Compound; Case; Method; Atoms-in-molecules (AIM) charge of the reacting Cu atom at the transition state [e]; Atoms-in-molecules (AIM) charge of the reacting Hf atom at the transition state [e]; Atoms-in-molecules (AIM) charge of the reacting Cl atom at the transition state [e]
bare (111) face of copper; "reaction HfCl4 → HfCl3* + Cl* at a full inhibitor layer of (dimethylamino)dimethyl(octyl)silane (bound by SiMe2(nOct)(NMe2) → SiC12H28N* + ½ H2; 1.3 per nm²), less one molecule per cell,, 1.48 nm² supercell"; r2SCAN+rVV10; 0.12; 2.18; -0.60